First-principles data

Crystal; Symmetry; System; Theory; Energy released on reaction with solid Fe [eV per Fe atom]; First-stage gravimetric Fe uptake capacity [%]
U2FeP2; P63/mmc, no. 194; species: Fe, start: crystal; PBE; 0.08; 28.2